Calculated properties

At the SCAN+rVV10 level, BaAs2P (space group C2/m, no. 12) shows a hole mass (harmonic mean over directions) of 0.560 m_e. At the rVV10 level, Mg2MnI6 (space group P-31m) (remark: doubtful) shows a hole mass (harmonic mean over directions) of 0.795 m_e. At the r2SCAN+D3(BJ) level, a sheet of WSSe (space group Pm) (1 layer) shows a hole mass (harmonic mean over directions) of 0.413 m_e. At the TPSS level, Bi2LiK2Rb2Cs (space group R-3m, no. 166) shows a hole mass (harmonic mean over directions) of 0.866 m_e and an energy of mixing from Rb3K2LiBi2 and Cs3K2LiBi2 in the R-3m structure of -2.554 meV/atom. According to PBEsol, Na3Ba3SbBi2 (space group P-62m, no. 189) has a hole mass (harmonic mean over directions) of 0.163 m_e, a shear modulus (Hill average) of 18.36 GPa, a Young's modulus (Hill average) of 44.86 GPa, an elastic constant C11 of 44.88 GPa, an elastic constant C12 of 13.89 GPa and an elastic constant C13 of 17.75 GPa. At the PBEsol level, corundum-type Mg4Ta2O9 (space group P-3c1) (remark: doubtful) shows a hole mass (harmonic mean over directions) of 2.724 m_e. At the GAM level, Ta3Sr5SbO15 (space group P3m1, no. 156) shows a hole mass (harmonic mean over directions) of 1.712 m_e. According to PBEsol, CuLi2Na2FrP2 (space group C2/m, no. 12) has a hole mass (harmonic mean over directions) of 0.531 m_e.